First-principles data

Calculations on interstitial Ti in zinc-blende GaAs (space group F-43m) (charge +1, spin 3/2, about Td symmetry, nucleus: Ti with 4 Ga at 2.63 Å and 6 As at 2.85 Å, part of the defect and with the most spin) with DFT-HSE06 (remark: not checked against measurements) yield an e²qQ/h of ⁴⁷Ti of 0.00 MHz.
With r2SCAN+rVV10, we obtain for the etch step HF(g) → F (on 1 Zr) + H (on 1 O) (HF splitting its H-F bond, starting over Zr and O) on hydroxylated monoclinic ZrO2(-111), with 2.3 terminal OH, 2.3 bridging OH and 2.3 H2O per nm² (1.33 nm² cell) (remark: charges from the smooth valence density) a Bader charge on the reacting Zr in the TS of 2.68 e, a Bader charge on the reacting O in the TS of -1.37 e, a Bader charge on the reacting F in the TS of -0.80 e and a Bader charge on the reacting H in the TS of 0.69 e.
Calculations on Os on Si's site in 4H-SiC (space group P63mc) (4H polytype, charge +2, spin 1, on the quasi-cubic site of Si, about C3v symmetry, nucleus: C with 4 Si at 1.88 to 1.92 Å, 3.1 Å from the atom with the most spin) with r2SCAN on HSE06 geometries yield a local spin population from Voronoi analysis of -0.004 electrons.
With HSE06 on r2SCAN geometries, we obtain for diamond (Fd-3m) with As on 0.781% of the C sites (1.4×10²¹ cm⁻³) (periodic array of neutral dopants, at the undoped r2SCAN lattice, no spin-orbit coupling) (remark: this method missed its lab check; the mass is rough, as the band is strongly mixed) an electron effective mass from the plasma frequency of 0.417 m_0 and an intraband plasma frequency of 2.14 eV.
With DFT-r2SCAN, we obtain for Li1 Nb1 O3 (space group R3c) (structure type LiNbO3, equal biaxial tensile strain parallel to (11-20), stress-free along the normal) (remark: past the first instability in r2SCAN) a strain along the plane normal under 16% biaxial strain of -7.7 %.
Calculations on the reactant complex of the gas-phase protolysis W(OH)3F3 + H2O → W(OH)4F2 + HF (singlet) with ωB97X-D3(BJ) yield an entropy change from the isolated reactants at 298 K and 1 bar of -133.7 J/(mol K), a H–O bond length (additional bond between the reactants) of 1.62 angstrom, a Mayer bond order (MBO) of the additional H–O bond linking the reactants of 0.17 and a Σq_Hirshfeld (atoms of reactant 1) of -0.09 e.
With DFT-HSE06, we obtain for interstitial Ag in rhombohedral Bi2Te3 (space group R-3m) (with the pure elements as reservoirs) (remark: a lower state may be missing; not checked against measurements) a formation energy with the Fermi level at midgap of 0.17 eV, an energetically most favorable charge state, Fermi level halfway between VBM and CBM of 1 e and a defect formation energy of the +1 charge state for EF at the valence band edge of -0.26 eV.
With HISS, we obtain for Mg on Hf's site next to Ti on Hf's site in monoclinic HfO2 (space group P21/c) (net spin 0 μB at charge 0 and 1 μB at charge -1, in a metastable form at charge -1) (remark: one charge is never the lowest (negative U); the host also self-traps holes; such barriers missed their lab check, and real ones can be far lower) a ΔEb for hole capture, q = -1 (classical, from potential energy curves along the configuration coordinate) of 1.76 eV and a Marcus barrier for hole capture in charge state -1 of 1.41 eV.